Computed values

Compound  Space group  Case  Theory  Result
TlRhS$_{2}$  R3m  -  HSEsol+SOC  theoretical bandgap energy 0.00 eV
NaCl-type ZrS  -  -  MS0  heat of formation -1.40 eV atom⁻¹
Fe$_{4}$As$_{3}$PSe$_{4}$  P1  P1 order with 40% unlike pairs  MACE-MPA-0 (machine-learned potential)  mean atomic volume 15.4 A^3/atom
ZrSnPt$_{3}$Se$_{10}$  P3m1  +0.8% biaxial strain in the (0001) plane  r2SCAN+D3(BJ)  cell parameter a 3.785 Å; c 27.73 Å; density ρ 7.650 g/cm^3; average nearest-neighbor distance 2.593 Å; minimum first-shell distance around Zr 2.688 Å; maximum distance from Zr to its first-shell neighbors 2.695 Å